Computed values

We ran PBEsol ΔSCF on r2SCAN+rVV10 geometries on a C atom (in C4F4; bonded to F and 2 C) of reacted hexafluorobutadiene (split into C4F4 (on Hf and O) and 2 × F (on Hf)) on bare monoclinic HfO2(001) (coverage 0.95 per nm²) (remark: its lab check passed, but had no case like this; the surface is metastable, as it has a lower form; other products may be lower; less sure, as electrons probably drifted into a level that the hole pulls down) and found that its core-level C 1s binding energy (from the vacuum level of the adsorbate-free surface, calibrated to one measured line) is 293.08 eV. We ran PBEsol ΔSCF on r2SCAN+rVV10 geometries on a C atom (bonded to 2 H, C and S) of intact adsorbed EtSH on clean (10-10) surface of wurtzite ZnO (surface coverage 0.75 nm⁻²) (remark: its lab check passed, but had no case like this; at best metastable, as a reacted form is lower) and found that its core-level C 1s binding energy (from the vacuum level of the adsorbate-free surface, calibrated to one measured line) is 291.18 eV. We ran PBEsol ΔSCF on r2SCAN+rVV10 geometries on a C atom (in C12H33N4Zr; bonded to 2 H, N and C; one of 4 alike) of reacted Zr(NEtMe)4 (turned into C12H33N4Zr (with H from the slab, on O)) on amorphous Al2O3 bearing 7.2 OH groups per square nanometer (surface coverage 0.45 nm⁻²) (remark: its lab check passed, but had no case like this; one small patch, and a learned potential made the glass; the surface is metastable, as it has a lower form; other products may be lower) and found that its core-level C 1s binding energy (from the vacuum level of the adsorbate-free surface, calibrated to one measured line) is 290.78 eV. When a C atom (bonded to 3 H and N; C-N 1.49 Å; one of 2 alike) of intact adsorbed ZrCp(NMe2)3 on pristine (0001) facet of β-phase Si3N4 (surface coverage 0.67 nm⁻²) is calculated with HSE06 ΔSCF on r2SCAN+rVV10 geometries (remark: its lab check passed, but had no case like this; the surface is metastable, as it has a lower form; partly dissociated, with a bond stretched by over 18%), the core-level C 1s binding energy (from the vacuum level of the adsorbate-free surface, calibrated to one measured line) is 291.21 eV. We ran HSE06 ΔSCF on r2SCAN+rVV10 geometries on a C atom (in C2H6, which has no bond to the surface; bonded to 3 H and C; one of 2 alike) of reacted InMe3 (split into CH3ClIn (with Cl from the slab, on Si) and C2H6 (with no bond to the surface)) on Si0.5Ge0.5(100)-(2×1), with one Cl on each dimer atom (coverage 0.82 per nm²) (remark: its lab check passed, but had no case like this; one random arrangement of the alloy; other products may be lower) and found that its core-level C 1s binding energy (from the vacuum level of the adsorbate-free surface, calibrated to one measured line) is 289.71 eV. When a C atom (bonded to 2 H, N and C; one of 4 alike) of intact adsorbed Zr(NEtMe)4 on dried amorphous SiO2, with strained, exposed Si and 1.4 free OH per nm² (coverage 0.69 per nm²) is calculated with r2SCAN ΔSCF on r2SCAN+rVV10 geometries (remark: its lab check passed, but had no case like this; one small patch, and a learned potential made the glass; the surface is metastable, as it has a lower form; at best metastable, as a reacted form is lower), the core-level C 1s binding energy (from the vacuum level of the adsorbate-free surface, calibrated to one measured line) is 291.18 eV. When a C atom (in C4H10Ga; bonded to 3 H and C; one of 2 alike) of the adsorbed product of the step O-H* + GaEt3 → O-GaEt2* + C2H6 on In2O3(111) (bixbyite, hydroxylated, bridging OH: 3.4 nm⁻²) (surface coverage 0.56 nm⁻²) is calculated with HSE06 ΔSCF on r2SCAN+rVV10 geometries (remark: its lab check passed, but had no case like this; the product may have lower forms), the core-level C 1s binding energy (from the vacuum level of the adsorbate-free surface, calibrated to one measured line) is 288.80 eV. We ran r2SCAN ΔSCF on r2SCAN+rVV10 geometries on a C atom (in C4H10AlO; bonded to H, O and 2 C) of reacted AlMe2(OiPr) (split into C4H10AlO (on Ga and N) and CH3 (on Ga)) on GaN(10-10) (clean surface) (surface coverage 1.01 nm⁻²) (remark: its lab check passed, but had no case like this; other products may be lower) and found that its core-level C 1s binding energy (from the vacuum level of the adsorbate-free surface, calibrated to one measured line) is 291.63 eV. When a C atom (in C6H15O3Ti; bonded to 2 H, O and C; one of 3 alike) of the adsorbed product of the step O-H* + Ti(OEt)4 → O-Ti(OEt)3* + EtOH on hydroxylated anatase TiO2(001) slab with 4.7 terminally bound OH per nm² of surface (surface coverage 0.78 nm⁻²) is calculated with HSE06 ΔSCF on r2SCAN+rVV10 geometries (remark: its lab check passed, but had no case like this; the real surface's full reconstruction is left out; the product may have lower forms), the core-level C 1s binding energy (from the vacuum level of the adsorbate-free surface, calibrated to one measured line) is 291.87 eV.